DFT results

rock salt Ga0.75Sc0.25N with compensating vacancies on 2.08% of the cation sites and compensating vacancies on 2.08% of the N sites, stress-free, one quasi-random Ga35Sc12N47 cell by r2SCAN+rVV10 => average effective coordination number of Ga 5.6, mean Ga bond length 2.107 Å, average effective coordination number of Sc 5.9, mean Sc bond length 2.198 Å, average effective coordination number of N 5.7, mean N bond length 2.128 Å
the gas-phase dissociative electron attachment e⁻ + BCl2(OH) → BCl(OH) + Cl⁻ by r2SCAN-D4//ωB97X-D3(BJ) (remark: not checked against measurements) => thermodynamic energy threshold E$_{thr}$ at 0 K 1.44 eV
a-In-Ga-O (In:Ga = 1:1) containing an O_i defect, peroxo site, q = 0 geometry: d(O–Ga) = 1.90 Å, d(O–In) = 2.43 Å, d(O′–In) = 2.12 and 2.14 Å by HSE06 (relaxed in HSE06) (remark: a learned potential made the glass; not checked against measurements, and a related check on crystals missed; one site in one model) => (0/-1) CTL below the CBM 0.40 eV, (-1/-2) CTL below the CBM 1.12 eV, (0/-2) CTL above the VBM 1.88 eV, (0/-1) CTL above the VBM 2.24 eV, (-1/-2) CTL above the VBM 1.53 eV
ionizing collision of an electron with a free Si(O)HBr molecule producing Si(O)H + Br⁺ + 2e by B2GP-PLYP-D3(BJ)//ωB97X-D3(BJ) (remark: not checked against measurements) => thermodynamic energy threshold E$_{thr}$ at 0 K 15.37 eV